DFT results

monoclinic Rb2Al2AsP (P2/c), superlattice period 2 + 2; hybrid DFT (HSE06); average distance d_avg from P to the 3 nearest atoms: 2.449 Å; average distance d_avg from As to the 3 nearest atoms: 2.550 Å